Crystal & System & Theory & Remark & Initial-state O 1s core-level binding energy shift relative to the O average in the defect-free film [eV] & O 1s BE shift (initial state only, same atom, defective minus pristine) [eV] \\
\hline
amorphous indium zinc oxide with an atomic In:Zn ratio of 1:2 & O atom (bonded to 1 In and 3 Zn; 3.28 Å from the defect) at an O vacancy (charge +2; the missing O was bonded to 2 In and 2 Zn; nearest metals In at 2.2 Å, Zn at 2.3 Å, Zn at 2.4 Å, In at 2.6 Å and Zn at 3.4 Å) & DFT-r2SCAN & not checked against measurements; a learned potential made the glass; includes a lasting rearrangement of the glass; without the cell's charged background, about 0.2 eV higher per unit of positive charge; with the core hole its sign may differ & -0.01 & 0.28 \\